First-principles data

[r2SCAN meta-GGA] an extra Ge atom in amorphous Ru72B28, relaxed from the largest voids, mean over sites (remark: not checked against measurements; a learned potential made the glass): E_sol (ref. bulk Ge) = 0.30 eV
[RPBE on rescaled r²SCAN geometries] gold dialuminide [#225], V_Au–He complex, He surrounded by 8 Al and 5 Au, including the cost of creating the vacancy, relative to gas-phase He and pure elemental Au (remark: not checked against measurements; a site further from the vacancy may bind it more): E_sol (no ZPE) = 3.86 eV, E_sol incl. r2SCAN ZPE = 3.95 eV
[r2SCAN meta-GGA] HfB2 [P6/mmm], Cl trapped at a vacancy of Hf, Cl next to 4 B and 2 Hf, including the vacancy's formation, Cl taken from Cl2 gas, removed Hf referred to the pure element (remark: not checked against measurements): E_sol (no ZPE) = 9.43 eV, dissolution energy including zero-point vibrational energy = 9.47 eV
[RPBE on r²SCAN geometries] Nb2N [P-31m], Pd on N's site, the lowest of the inequivalent sites (remark: not checked against measurements): dissolution energy of Pd with bulk Pd and N2 as reference states = 6.46 eV
[r²SCAN+rVV10 on rescaled r²SCAN geometries] CoSi [P213], interstitial B, most stable site, B next to 3 Si and 4 Co, B taken from α-rhombohedral B (remark: not checked against measurements): E_sol (no ZPE) = 2.97 eV
[PBEsol on r²SCAN geometries] interstitial Si in amorphous Ru80P20, starting positions at the largest voids, after relaxation, mean over sites (remark: not checked against measurements; a learned potential made the glass): E_sol (ref. bulk Si) = -0.83 eV
[optB86b-vdW on r²SCAN geometries] titanium monosilicide [#62], Au(Si) center (remark: not checked against measurements): solution energy of Au relative to bulk Au and bulk Si = 1.50 eV
[r2SCAN meta-GGA] Ru-Al compound Ru2Al3 [#139], Be(Al) center, most stable of the symmetry-inequivalent sites, chemical-potential limits from the pure elements or the onset of spontaneous vacancies, other compounds neglected (remark: not checked against measurements): dissolution energy of Be from bulk Be (Ru-rich) = -0.31 eV, dissolution energy of Be from bulk Be (Al-rich) = 0.97 eV
[RPBE on r²SCAN geometries] tantalum heminitride [#162], Pt(i) center (remark: not checked against measurements): dissolution energy of Pt, referenced to bulk Pt = 5.42 eV
[PBEsol on r²SCAN geometries] molybdenum mononitride [#62], Re(Mo) center (remark: not checked against measurements; the perfect host can distort, which makes this less sure): solution energy of Re relative to bulk Re and bulk Mo = 1.37 eV
[optB86b-vdW on r²SCAN geometries] ScAl [Pm-3m], Co on Sc's site (remark: not checked against measurements; may not be converged with the cell's size): solution energy of Co relative to bulk Co and bulk Sc = 0.86 eV
[r2SCAN meta-GGA] nickel disilicide [#225], Rh(Ni) center (remark: not checked against measurements): solution energy of Rh relative to bulk Rh and bulk Ni = -0.73 eV
[RPBE on r²SCAN geometries] titanium carbosilicide [#194], Mg(Si) center (remark: not checked against measurements): solution energy of Mg relative to bulk Mg and bulk Si = 1.37 eV
[r2SCAN meta-GGA] Ir-Al compound IrAl [#221], Nb(Al) center (remark: not checked against measurements; the ideal crystal is unstable in this method; may not be converged with the cell's size): solution energy of Nb relative to bulk Nb and bulk Al = 2.39 eV
[PBEsol on r²SCAN geometries] an extra Co atom in amorphous Al3O3N, charge -1, Fermi level at mid-gap, mean over cells' lowest sites (remark: not checked against measurements; a learned potential made the glass): E_sol (ref. bulk Co) = 4.70 eV, solution energy referenced to the isolated Co atom = -1.12 eV
[PBEsol on r²SCAN geometries] dititanium nitride [#136], Ca(Ti) center, element-rich limits at μi = μi(pure element) or where a vacancy formation energy reaches zero, other compounds neglected (remark: not checked against measurements): dissolution energy of Ca from bulk Ca (Ti-rich) = 3.04 eV, dissolution energy of Ca from bulk Ca (N-rich) = 0.83 eV
[PBEsol on r²SCAN geometries] Ta5N6 [P63/mcm], Be on N's site (remark: not checked against measurements): dissolution energy of Be with bulk Be and N2 as reference states = 3.26 eV
[r²SCAN+rVV10] glassy GeSe2, one CO molecule, most stable site in a single supercell, center 1.74 Å from the nearest unperturbed host atom, shortest guest–host distance d(C–Se) = 3.22 Å (remark: not checked against measurements; a learned potential made the glass; counted from a lower form of the glass): incorporation energy relative to the isolated gas species (negative if bound) = -0.29 eV, zero-point vibrational energy (ZPVE) correction to the solution energy = 0.03 eV
[r2SCAN meta-GGA] zirconium(IV) carbide [#225], Rh(C) center (remark: not checked against measurements): solution energy of Rh relative to bulk Rh and diamond = 4.32 eV
[PBEsol on r²SCAN geometries] RhSi [Pnma], Li on Si's site, rich limits set by the pure elements or spontaneous vacancies, ignoring other compounds (remark: not checked against measurements): dissolution energy of Li from bulk Li (Rh-rich) = 0.01 eV, dissolution energy of Li from bulk Li (Si-rich) = 1.78 eV
[optB86b-vdW on r²SCAN geometries] copper dialuminide [#140], Os(Al) center (remark: not checked against measurements): solution energy of Os relative to bulk Os and bulk Al = 0.84 eV
[optB86b-vdW on r²SCAN geometries] tantalum disilicide [#180], Be(Si) center (remark: not checked against measurements): solution energy of Be relative to bulk Be and bulk Si = 0.44 eV
[RPBE on r²SCAN geometries] interstitial Ir in amorphous Ta36Si14N50, starting positions at the largest voids, after relaxation, mean over sites (remark: not checked against measurements; a learned potential made the glass; the glass settled further at some sites; an estimate, as the glass settled further at some sites): E_sol (ref. bulk Ir) = 0.63 eV
[RPBE on r²SCAN geometries] vanadium aluminium carbide [#194], Nb(Al) center (remark: not checked against measurements): solution energy of Nb relative to bulk Nb and bulk Al = 0.92 eV
[RPBE on rescaled r²SCAN geometries] CoSi2 [Fm-3m], interstitial F, most stable site, F taken from F2 gas (remark: not checked against measurements): E_sol (no ZPE) = -0.27 eV, E_sol incl. r2SCAN ZPE = -0.26 eV
[RPBE on r²SCAN geometries] TiB2 [P6/mmm], Sn on B's site, rich limits set by the pure elements or spontaneous vacancies, ignoring other compounds (remark: not checked against measurements; may not be converged with the cell's size): dissolution energy of Sn from bulk Sn (Ti-rich) = 7.18 eV, dissolution energy of Sn from bulk Sn (B-rich) = 8.73 eV
[r²SCAN+rVV10 on rescaled r²SCAN geometries] Pt [Fm-3m], interstitial S, most stable site, S taken from S2 gas (remark: not checked against measurements; run without spin, though r2SCAN would give the crystal moments; the small cell strains the interstitial, raising its energy): E_sol (no ZPE) = 1.81 eV, E_sol incl. r2SCAN ZPE = 1.87 eV
[r2SCAN meta-GGA] an extra Mn atom in amorphous Si3N4, charge +2, Fermi level at mid-gap, mean over cells' lowest sites (remark: not checked against measurements; a learned potential made the glass; the guest binds to a flaw of the glass in some cells; the glass settled further in some cells): E_sol (ref. bulk Mn) = 0.73 eV, solution energy referenced to the isolated Mn atom = -2.50 eV
[PBEsol on r²SCAN geometries] ruthenium monosilicide [#221], Ga(i) center (remark: not checked against measurements; it pushes an atom of Si off its site): dissolution energy of Ga, referenced to bulk Ga = 6.65 eV
[r2SCAN meta-GGA] niobium diboride [#191], Sb(Nb) center (remark: not checked against measurements; the ideal crystal is unstable in this method): solution energy of Sb relative to bulk Sb and bulk Nb = 7.86 eV
[optB86b-vdW on r²SCAN geometries] rhenium [#194], Au(Re) center (remark: not checked against measurements): dissolution energy of Au, referenced to bulk Au = 0.87 eV
[r²SCAN+rVV10 on rescaled r²SCAN geometries] Os-Al compound OsAl [#221], Br(i) center, energetically preferred site, Br with 2 Al and 4 Os neighbors, HBr as the Br source, H2 released (remark: not checked against measurements; the small cell strains the interstitial, raising its energy): E_sol (no ZPE) = 8.69 eV, E_sol incl. r2SCAN ZPE = 8.71 eV